Computed values

1. ScAgCuAl [F-43m, No. 216], neutral V_Al, 32-atom cell: PBEsol DOS near E_F (about ±0.4 eV) 0.430 states/eV per atom
2. HfSnGe2O8 [Imm2], neutral Hf-on-Ge antisite (site 1 of 2), 36-atom cell, from the pure elements: HSE06 (remark: doubtful: it includes the strain energy of another functional's geometry) E_form -5.81 eV
3. Ga5Al3As8 [P-4m2, No. 115], In_Ga (site 2 of 2), 1 in 20: r2SCAN lattice constant a 8.041 Å, cell parameter along the c axis 5.683 Å, average distance from the dopant site to its 4 nearest neighbors 2.598 Å, relative variation of the volume per atom 0.713 %
4. Zr3Zn4In2 [C2/m, No. 12]: r2SCAN lattice constant a 10.13 Å, unit-cell edge length b 4.452 Å, cell parameter along the c axis 8.373 Å, mass per unit volume 7.563 g/cc, nearest-neighbor distance averaged over all atoms 2.658 Å, angle between the a and c axes of the conventional cell 117.2 degrees